Computed values

[PBE] orthorhombic ordered ZnS₀.₄Se₀.₂Te₀.₄ [#44], (010) surface plane, film thickness 4.1 Å: electron affinity (EA) = 3.47 eV